Crystal & Space group & System & Functional & Remark & Result \\
\hline
HfO2 & Pca21 & Y–vacancy complex (YHf–VO), charge 0, spin 1/2, on the O site with 3 Hf at a mean 2.10 Å, about C1 symmetry, nucleus: Y with 7 O at 2.21 to 3.01 Å, part of the defect, 3.79 Å from the atom with the most spin & PBEsol on HSE06 geometries & the electron may be partly the host's own & ∫(ρ↑ − ρ↓) dV over the atom's Voronoi cell 0.197 electrons \\
clean α-Al2O3(0001) surface & - & surface O atom (bonded to 3 Al, and to Ti of the adsorbate; 0.1 Å below the adsorbate-free surface's top heavy atom; one of 3 alike) beside intact adsorbed TiF4, 0.73 nm⁻² coverage & r2SCAN+rVV10 & partly dissociated, with a bond stretched by over 18% & shortest O–Al bond length 1.82 Å; length of the longest oxygen–aluminum bond 2.02 Å; O(surface)-Ti(adsorbate) bond distance 2.05 Å \\